First-principles data

tetragonal Pt2PdSn intermetallic (P4/mmm) | DFT-r2SCAN | total magnetic moment per atom 0.0 μ_B/atom